Simulation summary

According to DFT-r2SCAN, BaSrNi2Pb6 [Amm2] has an average DOS within approximately ±0.4 eV of the Fermi level of 0.431 states/eV per atom.
According to DFT-PBEsol, the (11-20) surface of IrRhCoNi [R3m] (6.6 Å thick layer) has a calculated E_g of 0.00 eV.
At the DFT-r2SCAN level, As substituting for Si in Y3Ag3Si2Ge [P31m] (1 in 6) shows an average DOS within approximately ±0.4 eV of the Fermi level of 0.192 states/eV per atom.
At the DFT (LDA) level, Ca3Ta3WN7Cl [R3m] (far configuration) shows an average DOS within approximately ±0.4 eV of the Fermi level of 0.290 states/eV per atom.
At the DFT-HSE06 level, MnHgTe2 [R-3m] shows a max. atomic spin moment m_s of 4.019 μ_B.
At the DFT-PBEsol level, Ge_Sn in antiperovskite Ba3SnO (1-in-7 replacement) shows a substitutional energy of 0.71 eV.
At the DFT-HSE06 level, SrZnBiF [P4/nmm] shows an atomic volume of 23.1 A^3/atom.
At the DFT-r2SCAN level, neutral Nb_Sc in Sc6NbO12 [R-3] (cell size N_atoms = 38) shows an average displacement of first-nearest-neighbor atoms away from the defect site of -0.107 Å and a maximum host-atom displacement of 0.191 Å.
At the HISS level, the (100) surface of KPbF2Br [Cmcm] (8.9 Å thick layer) shows an ionization potential of 7.33 eV.
According to HSE06+D3(BJ), ordered Hf0.75Zr0.25Se2 [R-3m] has a CBM effective mass of 0.33 mₑ.
According to DFT-HSE06, the (10-10) surface of Hf2NiAsP [P63/mmc] (9.8 Å film) has a work function Φ of 3.92 eV.
At the MACE-MPA-0+D3(BJ) (machine-learned potential) level, neutral Se_i in ordered Mg0.2Zn0.8Se [I-4] (pure-element reservoirs, 30-atom supercell) shows a defect formation enthalpy ΔH_f of 1.66 eV.